{"compound": "ZnCo2W", "space_group": "#123", "method": "rMS-RPBEl", "enthalpy of formation [eV/atom]": 0.02}
{"compound": "ZrSiTe", "system": "two-dimensional (2D) nanosheet, uniaxial Δa/a0 = +3% at fixed transverse dimensions, with a the shortest lattice vector", "method": "DFT (PBEsol)", "remark": "without LO-TO splitting", "highest Γ-point phonon frequency [cm⁻¹]": 335}